First-principles data

Within r2SCAN+rVV10, BCl3/α-cristobalite SiO2(101), surface groups: 2.4 OSiMe3 nm⁻² + 2.4 OH nm⁻² (undissociated, 0.61 molecules/nm²) (remark: distant slab atoms move, so it may depend on the cell's size; one of several forms of this termination; at best metastable, as a reacted form is lower in r2SCAN+rVV10) is found to have an adsorbate net charge from Bader analysis of -0.02 e and a shift in the local vacuum level above the surface upon adsorption of 0.53 eV. Sn on Hf's site next to interstitial H in monoclinic HfO2 (P21/c) (charge -1, atom: Sn with 7 O at 2.01 to 2.40 Å, part of the defect) was studied in PBEsol ΔSCF on r2SCAN geometries (remark: such values missed their lab check, which had only other elements), where its ΔEB(Sn 3d) relative to Sn_Hf (q = 0) equals -0.37 eV. Within r2SCAN+rVV10//rev-vdW-DF2, the decomposition of surface-bound CH3N(CH)CH3 to surface-bound CH3N(C)CH3 and hydrogen adatom on Rh(111) (remark: the same calculation in rev-vdW-DF2 missed its lab check; the slab's lower magnetic state isn't used) is found to have an activation barrier relative to the adsorbed reactant of 0.44 eV. O on N's site in a stack of monoclinic ZrO2(010) between TiN(001) electrodes with 5.5 more O per nm² (electrode plane in contact with the oxide, interface 1, first shell of 5 Ti, defect coverage 9.2×10¹³ cm⁻²) was studied in r²SCAN (remark: one site in one model), where its O–Ti bond length, the shortest bond of the O atom equals 2.07 angstrom and its Bader charge of the O atom equals -1.36 e. The reaction C3H8(g) → CH(CH3)2* + H* (dissociative adsorption) at two neighbouring top atoms (bare C and bare C) on 4H-SiC(000-1) with H on all other sites (surface cell area 0.98 nm²) was studied in transition-state theory on HSE06-D3(BJ)//r2SCAN+rVV10 (remark: r2SCAN+rVV10 missed its lab check on barriers; a lower path may exist; a spin crossing wasn't calculated), where its log10 of the reaction rate per free site in s⁻¹ from the gas at 1 Torr and 1100 °C equals 2.5, its log10 of the reaction rate per free site in s⁻¹ from the gas at 1 Torr and 1350 °C equals 2.6, its log10 of the reaction rate per free site in s⁻¹ from the gas at 1 Torr and 1600 °C equals 2.8 and its base-10 logarithm of the rate constant (s⁻¹) at 1100 °C, with the adsorbed state as the initial state equals 11.0. Within HSE06 on r2SCAN geometries, an O atom (bonded to 2 In and 2 Zn; 2.95 Å from the defect) at interstitial H (charge +1; as a hydroxyl; nearest metals Zn at 2.4 Å, Zn at 2.4 Å, In at 2.6 Å, Zn at 2.7 Å and In at 2.9 Å) in amorphous InGaZnO4 generated with a cooling rate of 3 K/ps (remark: such values missed their lab check; a learned potential made the glass) is found to have a ¹⁷O quadrupolar coupling constant C_Q of 2.82 MHz. the reaction CH3OH* → CH2OH* + H* on Al/Co-terminated CoAl(110) was studied in optB88-vdW//rev-vdW-DF2 (remark: not checked against measurements), where its reaction energy E_rxn, non-interacting separate adsorbates equals -0.29 eV. Within r²SCAN, the (22-43)[1-100] symmetric tilt grain boundary in hcp Ti (remark: not checked against measurements; r2SCAN puts another bulk phase lower; the boundary is a wide layer) is found to have a work of separation (W_sep) of 3.60 J m-2. Within r2SCAN+rVV10, a C atom (bonded to 3 H and N; one of 6 alike) of intact adsorbed ZrCp(NMe2)3 on pristine p(2×2)-reconstructed Si(100) with buckled dimers (0.85 nm⁻² coverage) (remark: partly dissociated, with a bond stretched by over 18%) is found to have a length of the shortest carbon–hydrogen bond of 1.09 angstrom, a longest C-H bond distance of 1.10 angstrom, a bonded C–N distance of 1.46 angstrom and a vertical position with respect to the top non-H surface atom prior to adsorption of 4.3 angstrom. In-P bond breaking by HBr(aq) in InP modeled as an InCl2(H2O)-PH2 cluster (route starting with metal binding of the new group, in 1 M pre-associated etchant with 3 extra explicit solvent waters) was studied in PBE0-D3(BJ)/SMD//B3LYP-D4 (remark: this method missed its lab check; the metal has fewer neighbors than in many solids, so may react far more easily than its film; the metal may hold too few waters; ωB97M-V's barriers on metals are below measured ones), where its Δ‡G at 25 °C (greatest increase from the reactants or any preceding local minimum) equals 41.0 kJ mol⁻¹ and its lg(k/s⁻¹) per bond from Eyring theory at 25 °C and c(preassociated etchant) = 1 mol/L equals 5.6. the O + Nb system (two neutral atoms in free space) (lowest electronic state found, classical scattering, repulsive part of the potential, vs. center-of-mass energy) was studied in scalar-relativistic MP2 (remark: not checked against measurements), where its momentum-transfer cross section at 100 eV equals 2.50 Å², its momentum-transfer cross section at 300 eV equals 1.58 Å² and its momentum-transfer cross section at 1000 eV equals 0.792 Å². a shorted thin-film capacitor of wurtzite-structured Zn0.67Mg0.33O(0001) with Ta-terminated TaN(111) as top and bottom electrodes (8 cation planes thick, ordered alloy with zigzag chains of the rarer cation, rock-salt TaN strained to fit the film, single domain, planes counted from the interface that the polarization points away from) was studied in r2SCAN+rVV10 (remark: not checked against measurements; an interface reacted), where its plane-resolved DOS at E = EF in cation plane no. 7 equals 0.024 per eV per cation and its plane-resolved DOS at E = EF in cation plane no. 8 equals 0.041 per eV per cation.